We ran PBEsol on Hf5Cr (No. 123) and found that its compression modulus is 116 GPa. We ran r²SCAN on L12 CrPt3 (No. 221) (+2.25% biaxial strain in (110), no Poisson relaxation) and found that its theoretical band gap Eg is 0.00 eV. We ran r2SCAN+D3(BJ)-ATM on RbCdInBr6 (No. 149) and found that its average volume per atom is 35.9 Å³/atom. We ran PET-OMat-S (machine-learned potential) on Ta3NbRu6 (No. 38) and found that its compression modulus is 224 GPa. When SrNiCuSi (No. 187) is calculated with SCAN (remark: doubtful: it includes the strain energy of another functional's geometry), the E_f is -0.41 eV/atom. When CsKNa2Se2 (No. 99) is calculated with PBEsol, the polarization-averaged long-wavelength refractive index is 2.032. We ran MACE-MPA-0 (machine-learned potential) on CuPSe (Pmn21) (remark: without LO-TO splitting) and found that its ω_max(Γ) is 302 cm-1. We ran MACE-MPA-0 (machine-learned potential) on Ti3InC (No. 65) and found that its average volume per atom is 15.9 Å³/atom.